{"compound": "In4 S3 Si1", "space_group": "Cmmm", "method": "DFT-HSE06", "theoretical Eg [eV]": 0.00}
{"compound": "Ba5Mn5O13", "space_group": "P4/m", "method": "DFT-HSE06", "remark": "doubtful", "theoretical Eg [eV]": 0.30}
{"compound": "Al1 Ga3 Pt4 Sr2", "space_group": "P4̄m2", "system": "+2% strain applied along the [001] axis", "method": "DFT-r2SCAN", "theoretical Eg [eV]": 0.00}
{"compound": "Ge6 S1 Se2 Te3", "space_group": "C2/m", "system": "at a pressure of 1.5 GPa", "method": "DFT-PBEsol", "remark": "doubtful: the gap is so narrow that the bands may be crossed or inverted", "theoretical Eg [eV]": 0.02}
{"compound": "Zn2Sb2O7", "space_group": "C2/m", "system": "+2.4% uniaxial strain along [001], other dimensions held", "method": "DFT-HSE06", "theoretical Eg [eV]": 3.41}
{"compound": "S3 Sn1 Te1 Ti1", "system": "2D sheet", "method": "HISS", "theoretical Eg [eV]": 0.00}
{"compound": "C4H10N2O2", "space_group": "Pnma", "system": "+1.6% biaxial strain in the (100) plane, other dimensions held", "method": "PBEsol+D3(BJ)", "theoretical Eg [eV]": 4.30}
{"compound": "Hg1 S1 Sn1", "space_group": "Cmcm", "system": "at a pressure of 1.5 GPa", "method": "DFT-HSE06", "theoretical Eg [eV]": 0.00}